DFT results

1. KLi2Cu2As2 (R-3m): DFT (r2SCAN) 4p-projected electron count per As site in the occupied bands 4.5, DOS-weighted average of E − EF over occupied As 4p states -2.33 eV